{"formula": "Σ51 (117)[1-10] symmetric tilt grain boundary in diamond-cubic Ge", "xc": "DFT-r2SCAN", "remark": "may depend on the cell's size", "shortest Ge-Ge distance [angstrom]": 2.40}